At the transition-state theory on HSE06-D3(BJ)//r²SCAN+rVV10 level, the reaction [CHO2]* + Hf(NMe2)4 → NMe2* + [CHO2]Hf(NMe2)3* (Hf(NMe2)4 = tetrakis(dimethylamido)hafnium) at a full inhibitor layer of HCOOH (bound by HCOOH + OH* → CHO2* + H2O; 6.7 per nm²), less one molecule per cell, on amorphous HfO2 with 6.7 OH per nm² (1.19 nm² cell, gas at 10 Pa) (remark: not checked against measurements; from a constrained structure, not a true saddle; one patch of a glass that a learned potential made; the product can fall back, so it assumes a further step that takes 1 s; with estimated vibrations) shows a log₁₀ of the net reaction rate per surface site (s⁻¹) at 250 °C, side reactions ignored of -6.0 and a log₁₀ of the net reaction rate per surface site (s⁻¹) at 350 °C, side reactions ignored of -8.4.